- PbYPI2 [P-6m2, no. 187], pressurized to 6 GPa: LDA volume 32.6 Å³/atom
- Ge3Si5C4 [Pm, no. 6], (100) biaxial strain, ε = +2.4%: r²SCAN volume 14.0 Å³/atom